First-principles data

AM05 gives ZnSnS$_{2}$ [No. 160] a theoretical band gap of 0.90 eV.
GGA-PBEsol predicts that CdCO [No. 24] (biaxially strained by +3% in the (001) plane, cell otherwise fixed) has a mean distance to the nearest neighbour of 1.686 Å, a shortest distance from C to its first shell of neighbours of 1.431 Å and a longest distance from C to its first shell of neighbours of 1.431 Å.